Calculated properties

Q: What does rev-vdW-DF2 give for the reaction acac* + HCOOH* → Hacac* + HCOO* on Mo(321) (Hacac: acetylacetone (enol), acac: acetylacetonate) (remark: not checked against measurements)?
A: The reaction energy (each species adsorbed separately) is -0.13 eV.

Q: What does r2SCAN+rVV10//rev-vdW-DF2 give for scission of surface-bound Ru(CO)₂ into surface-bound Ru(CO) and CO on Ru(101̄1) (remark: this method puts whole depositions too far uphill)?
A: The reaction energy (each species adsorbed separately) is 0.04 eV.